Simulation summary

When orthorhombic FeMn4Pt3 in No. 47 is calculated with SevenNet-l3i5 (machine-learned potential) (remark: doubtful: it relaxed to a cell whose proportions differ from the given one's by over 8%), the bulk elastic modulus is 174 GPa.

We ran rVV10 on C21H12OSe2 in P2/c and found that its bulk elastic modulus is 14 GPa.

We ran SevenNet-0 (machine-learned potential) on ScTaO4 in Cmmm and found that its bulk elastic modulus is 178 GPa.

We ran GFN1-xTB (tight binding) on trigonal Al4BGaP6 in No. 156 and found that its bulk elastic modulus is 79 GPa.

When Pb2SBr2 in R-3m is calculated with DFT (LDA), the bulk elastic modulus is 36 GPa.

When Pd5Sn in Pmmn is calculated with DFT-r2SCAN, the bulk elastic modulus is 174 GPa.

When rhombohedral Cu3Rh2 in No. 166 is calculated with PET-OMat-S (machine-learned potential), the bulk elastic modulus is 176 GPa.

We ran MACE-MPA-0 (machine-learned potential) on W2Ru5Cu in Amm2 and found that its bulk elastic modulus is 324 GPa.

When trigonal C8Nb3Si5 in No. 156 is calculated with PET-OMAD-S (machine-learned potential), the bulk elastic modulus is 198 GPa.

When hexagonal CoCu7 in No. 187 is calculated with SevenNet-0 (machine-learned potential), the bulk elastic modulus is 117 GPa.

We ran MACE-MPA-0 (machine-learned potential) on cubic AsFe3 in No. 223 and found that its bulk elastic modulus is 193 GPa.

When cubic B6Ru21Sn2 in No. 225 is calculated with MACE-MPA-0 (machine-learned potential), the bulk elastic modulus is 292 GPa.